Simulation summary

## trigonal Hf2TaSi9C12 (P31m, #157)
PBE results
crystallographic density D_x: 5.528 g cm⁻³
average nearest-neighbor distance ⟨d_NN⟩: 1.932 Å
lattice constant a: 5.505 Å
c-axis length: 10.70 Å
average distance between Ta and its 4 nearest neighbours: 2.055 Å
average distance between Hf and its 4 nearest neighbours: 2.135 Å

## In3AlAs4 (R3m), neutral In vacancy (site 3 of 3), 32-atom cell, from the pure elements
PBE results
defect formation enthalpy ΔH_f: 3.01 eV

## Li2PdAl (F-43m), (110) surface, 6.5 Å film
r2SCAN results
remark: doubtful
D(E) averaged from about 0.2 eV below to about 0.2 eV above E_F: 0.472 states/eV per atom

## monoclinic CdZn2SSe2 (Cm, #8), (010) surface, 8.1 Å thick
HSE06+D3(BJ) results
electron affinity χ: 3.66 eV

## orthorhombic Au3Ga3Sb2 (Pmm2, #25)
PBE results
enthalpy of formation: -0.06 eV/atom

## trigonal ordered Sn0.5Si1.5GeC (P3m1, #156)
PBEsol results
remark: doubtful
D(E) averaged from about 0.4 eV below to about 0.4 eV above E_F: 0.120 states/eV per atom

## tetragonal ordered ZnTe0.5Se0.5 (P-4m2, #115)
Stillinger-Weber (force field) results
largest normal-mode wavenumber at the simulation cell's Brillouin-zone center: 313.6 cm⁻¹

## Si8C7Ge (Pm)
r2SCAN results
D(E) averaged from about 0.4 eV below to about 0.4 eV above E_F: 0.072 states/eV per atom

## BiSbSTe2, two-dimensional structure
SCAN results
remark: doubtful
valence band maximum below the vacuum level: 5.27 eV

## tetragonal SrTiO3 (P4/mmm, #123), N dopant on an O site (site 2 of 2), 16.7% N doping, +1% biaxial strain in the (001) plane
AM05 results
total magnetic moment per cell: 0.944 μB
maximum spin magnetic moment on a single atom: 0.555 μB

## orthorhombic ordered TlGaSe0.5Te0.5S (Pma2, #28)
PBE results
remark: doubtful: it includes the strain energy of another functional's geometry
enthalpy of formation: -0.50 eV/atom

## Ba3Au2 (R-3), neutral C interstitial, 30-atom cell, Ba-rich
PBE results
remark: doubtful: it includes the strain energy of another functional's geometry
defect formation enthalpy ΔH_f: 1.43 eV

## Hg (Im-3m), (001) surface, 9.4 Å film
r²SCAN+D3(BJ) results
remark: doubtful: it includes the strain energy of another functional's geometry
γ_surf: 0.46 J m-2

## monoclinic MgZn2O3 (Cm, #8), neutral Mg monovacancy (site 1 of 2), cell size N_atoms = 36
PBEsol results
mean outward relaxation of the nearest neighbours around the defect: 0.224 Å
largest displacement magnitude among host-lattice atoms: 0.290 Å

## tetragonal TiWO4 (I-4m2, #119), (100) surface, 5.8 Å thick
AM05 results
remark: doubtful: it includes the strain energy of another functional's geometry
γ_surf: 1.44 J m-2

## LiH (Fm-3m), Mn substituting for Li, 1 in 27
PBE results
lattice constant a: 4.003 Å
average distance from the dopant site to its 6 nearest neighbors: 1.747 Å
relative change in mean atomic volume: -1.617 %

## trigonal CoPtCu (P3m1, #156), Ag dopant on a Cu site, with 25% silver
r2SCAN results
D(E) averaged from about 0.4 eV below to about 0.4 eV above E_F: 0.715 states/eV per atom
spin polarisation in the vicinity of the Fermi level: -55.75 %
total magnetic moment per cell: 8.406 μB
maximum spin magnetic moment on a single atom: 2.028 μB

## orthorhombic ordered Zr0.5Ti0.5Si (Pmc21, #26), (010) surface, 15.4 Å thick
r2SCAN results
D(E) averaged from about 0.2 eV below to about 0.2 eV above E_F: 0.596 states/eV per atom

## TaNb3V2N6 (P3m1)
MACE-MPA-0 (machine-learned potential) results
single-crystal elastic constant C44: 80.57 GPa
Poisson's ratio (Voigt–Reuss–Hill average): 0.325

## monoclinic ordered CdIn0.5Ga1.5S4 (C2, #5)
r2SCAN results
volume per atom: 23.8 Å³ per atom

## monoclinic ZnSnO3 (C2/m, #12)
PBE results
minimum interatomic distance: 1.903 Å

## Al3P2As (P3m1), (11-20) surface, 7.9 Å film
MACE-MPA-0 (machine-learned potential) results
γ_surf: 0.75 J m-2

## monoclinic Os4Cd3Si3 (C2/m, #12), (100) surface, 21.0 Å thick
PBEsol results
electron work function: 3.91 eV

## PtNiAl2 (I4/mmm)
LDA results
remark: doubtful: it includes the strain energy of another functional's geometry
enthalpy of formation: -0.81 eV/atom

## tetragonal Ge3C (P-4m2, #115)
GFN1-xTB (tight binding) results
D(E) averaged from about 0.4 eV below to about 0.4 eV above E_F: 0.086 states/eV per atom
shear modulus (VRH average): 46.55 GPa
Hill-averaged Young's modulus: 120.1 GPa
ΔE_mix vs. Fd-3m Ge and Fd-3m C: 783.1 meV per atom
Poisson's ratio (Voigt–Reuss–Hill average): 0.290
longitudinal sound velocity v_l (polycrystalline): 5.495 km/s

## monoclinic ordered Si0.5Ge0.125Sn0.375 (P2, #3)
PBEsol results
D(E) averaged from about 0.4 eV below to about 0.4 eV above E_F: 0.076 states/eV per atom

## hexagonal AgAl (P-6m2, #187), (11-20) surface, 7.4 Å thick
LDA results
remark: doubtful
D(E) averaged from about 0.2 eV below to about 0.2 eV above E_F: 0.322 states/eV per atom

## ferroelectric LiTaO3 (R3c)
PBE results
remark: doubtful: it includes the strain energy of another functional's geometry
enthalpy of formation: -2.80 eV/atom
experiment: formation enthalpy -1419.2 kJ/mol (hexagonal, 298 K)

## HfTaNbC3 (P3m1), neutral Ta-on-Hf antisite, 24-atom cell, from the pure elements
LDA results
remark: doubtful: it includes the strain energy of another functional's geometry
defect formation enthalpy ΔH_f: 1.03 eV

## monoclinic ordered CuIn0.25Ga0.25Al0.5O2 (P2/m, #10)
revPBE results
electron band mass: 0.52 m0

## Cd2SSe (P-4m2), neutral S-on-Se antisite, under +1.5% of biaxial strain in the (001) plane, 32-atom cell, from the pure elements
PET-OMat-S (machine-learned potential) results
defect formation enthalpy ΔH_f: -0.05 eV

## trigonal ordered Hf0.5Zr0.5Se1.5Te0.5 (P3m1, #156), S dopant on a Te site, 1/4 substitution
r2SCAN results
D(E) averaged from about 0.4 eV below to about 0.4 eV above E_F: 0.116 states/eV per atom